Calculated properties

compound; symmetry; case; method; remark; result
CsAlSiO4; Pna21; -; HSE; -; "theoretical minimum vertical gap between the valence and conduction bands 6.32 eV; bandgap calculated with spin–orbit coupling (SOC) 6.32 eV; crystallographic density D_x 3.61 g cm⁻³; decomposition energy (negative if stable) -49 meV per atom"
Ti₂GeN; P6₃/mmc, No. 194; -; anisotropic Eliashberg theory in PBEsol; -; superconducting critical temperature T_c (anisotropic Migdal–Eliashberg) 0.7 K
Sc3InSe6; R3; -; derived from AMSET without the carriers' screening of phonons (r²SCAN's bands fitted to HSE06's, with spin-orbit coupling), and from the phonons' Boltzmann equation (r²SCAN); -; figure of merit zT at 600 K and optimal electron doping, with κ_l scaled from its 300 K value 0.535
AgCd₂GaSe₂S₂; Cm, No. 8; (010) surface plane; r²SCAN+rVV10; -; γ_surf 0.35 J/m²
SrZnBi₂; I4/mmm, No. 139; (107) surface plane; r²SCAN+rVV10; -; γ_surf 0.64 J/m²
CuMnHfS4; Imma; -; r²SCAN; -; "crystallographic density D_x 5.29 g cm⁻³; decomposition energy (negative if stable) 2 meV per atom; cohesive energy of the solid 4.79 eV atom⁻¹; DOS at the Fermi level 0.08 per eV per atom"
CaZnTeS; R3m, No. 160; -; r²SCAN; -; largest eigenvalue of κ_lat (r2SCAN, phonon BTE, T = 300 K) 5.00 W/mK
Mn2Pd3; I4/mmm; (105) surface; r²SCAN; -; γ_surf 1.55 J/m²
Na₂ZnPtO₄; P2/m, No. 10; -; perturbation theory (r²SCAN); -; ε_∞ (AMSET input) 4.4
Ce₂Zr₂O₇ pyrochlore; -; -; r²SCAN; -; volume per atom 14.1 A^3/atom
C₆N₄; P4₂/mnm, No. 136; (101) surface plane; r²SCAN; -; γ_surf 0.08 J/m²
La₃Ni₂Ge₂; Immm, No. 71; gap: HSE06, wavelength: 365, period: 100, width: 30, height: 150; Meep, on PBEsol; -; "extinction ratio of the wire-grid polariser at a wavelength of 365 nm 24.4 dB; TM transmittance of the wire-grid polarizer at 365 nm 65 %"
monoclinic AlNbO₄; -; -; r²SCANh; -; "high-frequency dielectric constant 3.75; min ω_opt(Γ) 126 cm⁻¹; max. Gamma-point phonon frequency (incl. LO/TO splitting) 1060 cm⁻¹"
Ga₂Te₃; Cc, No. 9; -; r²SCAN; -; volume per atom 32.1 A^3/atom
Sc2Cu17; R-3m; -; r²SCAN; -; "degree of cancellation of the positive thermal expansivity contribution by negative-γ phonon modes at T = 300 K (r2SCAN meta-GGA) 0.00 %; fully quasi-harmonic mean linear thermal expansivity at T = 300 K computed with r2SCAN 15.9 ppm/°C"
Sc₃AsTe; P2₁/m, No. 11; -; r²SCAN+rVV10; -; volume per atom 22.5 A^3/atom
Ni₃Be₂Si; P3̄m1, No. 164; (101̄1) surface plane, non-spin-polarized; GGA-PBEsol; -; electron work function 4.71 eV
In₂Bi; P6₃/mmc, No. 194; (112̄0) surface plane; r²SCAN+rVV10; -; electron work function 4.00 eV
Y₃Sb₂Te; P3̄m1, No. 164; (101̄2) surface plane; r²SCAN; -; γ_surf 0.56 J/m²
Cs₄FeGa₃S₈; P1, No. 1; -; Boltzmann equation in r²SCAN; without scattering by spins; "κ_L,max/κ_L,min at 300 K (r2SCAN, BTE) 6.44; κ_lat along the lowest-conductivity axis (T = 300 K, BTE, r²SCAN) 0.47 W/mK; lattice thermal conductivity (κ_xx + κ_yy + κ_zz)/3 at 300 K in r2SCAN 1.31 W/mK"
ErNiRu; Imma, No. 74; -; linear response in r²SCAN; -; λ_ep 0.44
Ag₃TiSe₄; P4̄3m, No. 215; gap: HSE06, wavelength: 193, period: 100, width: 30, height: 150; an index that was given by hand; with an index that was given by hand; "extinction ratio of the wire-grid polariser at a wavelength of 193 nm 17.3 dB; TM transmittance of the wire-grid polarizer at 193 nm 28 %; refractive index n of the film at 193 nm 1.59; extinction coefficient κ of the film at a wavelength of 193 nm 1.15"
Cs₆BaCl₈; Fm3̄m, No. 225; (100) surface plane; r²SCAN; -; γ_surf 0.12 J/m²
Ba₂PtIn₃; Cm, No. 8; -; r²SCAN; -; net magnetization 0.00 μB/atom